First-principles data

Formula & Symmetry & System & Method & Remark & Result \\
\hline
Ba$_{3}$SrMg$_{8}$ & R3m & Sn atom occupying a Mg lattice site (site 4 of 4), 1 in 32 & r2SCAN & - & density of states N(E) averaged over approximately E$_{F}$ ± 0.4 eV 0.785 states/eV per atom \\
HfCo$_{6}$Si$_{6}$ & P6/mmm & - & HSE06 & - & density of states N(E) averaged over approximately E$_{F}$ ± 0.4 eV 0.320 states/eV per atom \\
Zr$_{4}$O & R$\bar{3}$ & neutral native Zr interstitial, 30-atom cell & HISS & - & density of states N(E) averaged over approximately E$_{F}$ ± 0.4 eV 0.438 states/eV per atom \\
WPt4 & C2/m & Ni substituting for Pt, 1 in 24 & r2SCAN & - & density of states N(E) averaged over approximately E$_{F}$ ± 0.4 eV 0.807 states/eV per atom \\
Mg4ZnIn5 & P-1 & neutral In vacancy (next to 4 In, 7 Mg and 1 Zn), 30-atom cell & HISS & - & density of states N(E) averaged over approximately E$_{F}$ ± 0.4 eV 0.328 states/eV per atom \\
Mg$_{5}$In & C2 & Au atom occupying a Mg lattice site (site 5 of 5), 1 in 50 & r2SCAN & - & density of states N(E) averaged over approximately E$_{F}$ ± 0.4 eV 0.370 states/eV per atom \\
Ta2Se & P4/nmm & B substituting for Se, 1 in 8 & r2SCAN & - & density of states N(E) averaged over approximately E$_{F}$ ± 0.4 eV 0.416 states/eV per atom \\
Co5PdHfGe4 & Amm2 & - & rMS-RPBEl & - & density of states N(E) averaged over approximately E$_{F}$ ± 0.4 eV 0.687 states/eV per atom \\
ScRh$_{6}$As$_{4}$ & P$\bar{6}$m2 & - & r2SCAN & - & density of states N(E) averaged over approximately E$_{F}$ ± 0.4 eV 0.513 states/eV per atom \\
Nb2Ir2In & P4/mbm & - & r2SCAN+D3(BJ) & - & density of states N(E) averaged over approximately E$_{F}$ ± 0.4 eV 0.484 states/eV per atom \\
HfTi5N5 & P-1 & C substituting for N (site 1 of 3), 1 in 15 & r2SCAN & - & density of states N(E) averaged over approximately E$_{F}$ ± 0.4 eV 0.444 states/eV per atom \\
Ti$_{5}$WMn$_{4}$ & P4/mmm & - & r2SCAN & doubtful: the cells may be in different spin or electronic states, so their differences needn't come from the stated change & density of states N(E) averaged over approximately E$_{F}$ ± 0.4 eV 1.173 states/eV per atom \\
Mo3WSi4Ge4 & Immm & - & r2SCAN & - & density of states N(E) averaged over approximately E$_{F}$ ± 0.4 eV 0.143 states/eV per atom; E$_{mix}$ (ref. MoSiGe and WSiGe, both Cmmm) 0.190 meV atom⁻¹ \\
MnTe$_{4}$ & P4/mcc & - & r2SCAN & not the ground state; doubtful: it relaxed to a cell whose proportions differ from the given one's by over 8% & density of states N(E) averaged over approximately E$_{F}$ ± 0.4 eV 0.534 states/eV per atom; degree of spin polarisation around E$_{F}$ 51.37 %; elastic modulus C$_{11}$ 53.94 GPa; elastic modulus C$_{12}$ 20.04 GPa; elastic modulus C$_{13}$ 14.36 GPa; elastic modulus C$_{33}$ 33.72 GPa \\
RuCo2Ni3Al6 & Pmm2 & Mn substituting for Ni (next to 8 Al, 5 Ni and 1 Ru), 1 in 6 & PBEsol & - & density of states N(E) averaged over approximately E$_{F}$ ± 0.4 eV 0.516 states/eV per atom; degree of spin polarisation around E$_{F}$ 1.08 %; M$_{tot}$ per cell 0.412 μ_B; largest atomic spin magnetic moment 0.166 μ_B \\
SrNiCuGa & R3m & Ba atom occupying a Sr lattice site, 1 in 8 & HSE06 & - & density of states N(E) averaged over approximately E$_{F}$ ± 0.4 eV 0.414 states/eV per atom \\